crystal	space group	system	theory	remark	result
low quartz (SiO2)	-	iridium-for-silicon substitution, charge -1, spin 1, about C2 symmetry, nucleus: O with 2 Si at 1.59 to 1.61 Å, 4.35 Å from the atom with the most spin, mean of 2 alike	r2SCAN on HSE06 geometries	in a test radical the isotropic part was over 25% off the all-electron value	¹⁷O isotropic hyperfine coupling constant -0.86 MHz; ¹⁷O dipolar hyperfine coupling T (A∥ = a_iso + 2T) -0.20 MHz
o-HfO2	No. 29	scandium-for-hafnium substitution, charge 0, spin 1/2, about C1 symmetry, nucleus: O with 3 Hf at 2.10 to 2.19 Å and 1 Sc at 2.31 Å, 2.77 Å from the atom with the most spin	r2SCAN on HSE06 geometries	a lower, rearranged state exists; the electron may be partly the host's own; in a test radical the isotropic part was over 25% off the all-electron value	¹⁷O isotropic hyperfine coupling constant -3.84 MHz; ¹⁷O dipolar hyperfine coupling T (A∥ = a_iso + 2T) -4.27 MHz
α-Al2O3	R-3c	Ca on Al's site next to interstitial H, charge -1, spin 1/2, about C1 symmetry, nucleus: O with 4 Al at 1.86 to 2.01 Å and 1 H at 2.01 Å, 2.01 Å from the atom with the most spin	PBEsol on HSE06 geometries	this charge is never the stable one	¹⁷O isotropic hyperfine coupling constant -40.7 MHz; ¹⁷O dipolar hyperfine coupling T (A∥ = a_iso + 2T) -9.98 MHz; ¹⁷O NQCC 1.93 MHz; Voronoi atomic spin population ρ 0.058 electrons
Hf1 O4 Si1	No. 141	lanthanum-lanthanum pair (La_Hf–La_Hf), charge -1, spin 1/2, about C2h symmetry, nucleus: O with 1 Si at 1.61 Å, 1 Hf at 2.16 Å and 1 La at 2.27 Å, 4.18 Å from the atom with the most spin, mean of 2 alike	r2SCAN on HSE06 geometries	in a test radical the isotropic part was over 25% off the all-electron value	¹⁷O isotropic hyperfine coupling constant -10.2 MHz; ¹⁷O dipolar hyperfine coupling T (A∥ = a_iso + 2T) -9.99 MHz